DFT results

FE HfO2(001) (Pca2_1) between Si-terminated MoSi2(001) plates with no voltage across them, 8 cation planes thick, tetragonal MoSi2 strained to fit the film, abrupt single-domain model, polarization counted from cubic fluorite, polarized from bottom to top, with one O moved from the film's outermost layer into the electrode at the bottom interface, one per 52 Å², neutral cell by r²SCAN+rVV10 (remark: not checked against measurements) => distance from the emptied site to the nearest Si (after relaxation) 2.26 Å, distance from the emptied site to the nearest O (after relaxation) 2.53 Å, distance from the emptied site to the nearest Mo (after relaxation) 2.27 Å, distance from the emptied site to the nearest Hf (after relaxation) 2.31 Å, distance from the moved O to the nearest Si (after relaxation) 1.81 Å, distance from the moved O to the nearest Mo (after relaxation) 2.08 Å